First-principles data

In the lab, CrSi2 (P6222) shows a formation enthalpy of -80 kJ/mol (298 K). According to LAK, chromium disilicide (CrSi₂) in Fddd, orthorhombic (remark: doubtful: it includes the strain energy of another functional's geometry) has a formation energy per atom of 0.0 eV atom⁻¹. At the r2SCAN level, Mg2PbSe2Te in Cmc21 shows a formation energy per atom of -1.0 eV atom⁻¹. At the r2SCAN level, Cr5Ge3C in P63/mcm (remark: doubtful: it includes the strain energy of another functional's geometry) shows a formation energy per atom of 0.1 eV atom⁻¹. According to PET-OMat-S (machine-learned potential), HfCoPt2 in P4/mmm has a formation energy per atom of -0.8 eV atom⁻¹. According to HSE06, LiLa₂NbO₆ in P2₁/c, monoclinic has a formation energy per atom of -3.2 eV atom⁻¹. At the PBEsol level, Sc₃BC₃ in P4/mmm, tetragonal shows a formation energy per atom of -0.6 eV atom⁻¹. At the LDA level, CaPtSi in P2₁3, cubic (remark: doubtful: it includes the strain energy of another functional's geometry) shows a formation energy per atom of -1.0 eV atom⁻¹. At the LDA level, Y₉Al₃SO₂ in P-3m1, trigonal (remark: doubtful: it includes the strain energy of another functional's geometry) shows a formation energy per atom of -1.3 eV atom⁻¹. According to vdW-DF3-opt2, SrCaMgAsSb in Cmc21 (remark: doubtful: it includes the strain energy of another functional's geometry) has a formation energy per atom of -1.1 eV atom⁻¹. According to PBEsol, In₅Ga₃NAs₇ in R3, rhombohedral has a formation energy per atom of 0.0 eV atom⁻¹. According to MACE-MPA-0 (machine-learned potential), ordered Ba₀.₅Sr₀.₅CuGe₃ in Amm2, orthorhombic has a formation energy per atom of -0.3 eV atom⁻¹. According to r²SCAN-L, rosiaite-type lead metaantimonate has a formation energy per atom of -1.5 eV atom⁻¹. According to HSE06, Nb₂VAu₂ in I4/mmm, tetragonal (remark: doubtful: it includes the strain energy of another functional's geometry) has a formation energy per atom of -0.2 eV atom⁻¹. According to PBEsol, Ni₃RhAl₈ in Pm-3m, cubic has a formation energy per atom of -0.5 eV atom⁻¹. According to r2SCAN, Ca₃Ag₃As₂Sb in P-62m, hexagonal has a formation energy per atom of -0.9 eV atom⁻¹. According to PET-OMAD-S (machine-learned potential), Hf3ZrSi8 in Cm has a formation energy per atom of -0.7 eV atom⁻¹. At the HSE06 level, Ti3Ru in Cmcm (remark: doubtful: it includes the strain energy of another functional's geometry) shows a formation energy per atom of -0.4 eV atom⁻¹. According to r2SCAN, Ba2Mg2AsPO in Cmcm has a formation energy per atom of -1.6 eV atom⁻¹. At the rMS-RPBEl level, ZrHf2S6 in P-31m (remark: doubtful: it includes the strain energy of another functional's geometry) shows a formation energy per atom of -1.5 eV atom⁻¹. According to r2SCAN, Hf₂ZrN in Cmmm, orthorhombic has a formation energy per atom of -1.0 eV atom⁻¹. According to r2SCAN, ordered Ba₁.₅Sr₀.₅NiH₄ in Amm2, orthorhombic has a formation energy per atom of -0.4 eV atom⁻¹. At the PBEsol level, Mg₆Sn₂O in P-3m1, trigonal shows a formation energy per atom of -0.7 eV atom⁻¹. According to r²SCAN+D3(BJ), ordered HfS₀.₅Se₁.₅ in P2₁/m, monoclinic has a formation energy per atom of -1.6 eV atom⁻¹. At the SCAN+rVV10 level, In₃GaAl₂As₂P₄ in Cm, monoclinic (remark: doubtful: it includes the strain energy of another functional's geometry) shows a formation energy per atom of -0.4 eV atom⁻¹. At the HSE06 level, eta-Ta₂N₃ (remark: doubtful: it includes the strain energy of another functional's geometry) shows a formation energy per atom of -1.1 eV atom⁻¹. According to PBEsol, La₂Rh₃NiAs₄ in P-4m2, tetragonal has a formation energy per atom of -0.9 eV atom⁻¹. At the LDA level, strontium stannate (SrSnO₃) in R-3c, rhombohedral shows a formation energy per atom of -2.6 eV atom⁻¹. At the HSE06 level, Ba₃Zn₁₁ in Immm, orthorhombic shows a formation energy per atom of -0.1 eV atom⁻¹. At the r2SCAN level, Si₆CSn₄Ge in P1, triclinic shows a formation energy per atom of 0.3 eV atom⁻¹. According to SCAN+rVV10, TiPd in P4/mmm, tetragonal (remark: doubtful: it includes the strain energy of another functional's geometry) has a formation energy per atom of -0.6 eV atom⁻¹. At the r²SCAN+D3(BJ) level, ordered PtS₀.₅Se₁.₅ in Pm, monoclinic shows a formation energy per atom of -0.5 eV atom⁻¹. At the r2SCAN level, SrInClBr₂ in P2₁/m, monoclinic shows a formation energy per atom of -1.9 eV atom⁻¹.